Computed values

YCo2P2 (I4/mmm), -2.4% biaxial strain in the (100) plane, other dimensions held by r²SCAN → lowest optical phonon at the zone centre (negative if imaginary) 180.9 cm⁻¹
Pt4Ag3 (I4/mmm) by r²SCAN → lowest optical phonon at the zone centre (negative if imaginary) 35.75 cm⁻¹
CaMoN2 (P63/mmc) by r²SCAN → lowest optical phonon at the zone centre (negative if imaginary) 117.8 cm⁻¹, mean lattice thermal conductivity at 300 K 50.27 W/(m K), lattice thermal conductivity across the c axis at 300 K 59.92 W/(m K), lattice thermal conductivity along the c axis at 300 K 30.99 W/(m K), mean lattice thermal conductivity at 300 K with a single isotope of each element 60.19 W/(m K)
MgZrZn (P4/nmm), +3.6% biaxial strain in the (001) plane, other dimensions held by GGA-PBEsol → lowest optical phonon at the zone centre (negative if imaginary) 66.85 cm⁻¹
BaCaIr2Ge6 (Amm2) by MACE-MPA-0 (machine-learned potential) → lowest optical phonon at the zone centre (negative if imaginary) 74.29 cm⁻¹
Zr$_3$Mg (I4/mmm, No. 139), +1.5% biaxial strain in the (001) plane, other dimensions held by EAM (force field) → lowest optical phonon at the zone centre (negative if imaginary) 125.4 cm⁻¹
TiBaAs$_2$ (P6$_3$/mmc, No. 194) by HSE → lowest optical phonon at the zone centre (negative if imaginary) 66.54 cm⁻¹
AlGa$_2$B$_2$P$_5$ (Cm, No. 8) by r²SCAN → lowest optical phonon at the zone centre (negative if imaginary) 97.11 cm⁻¹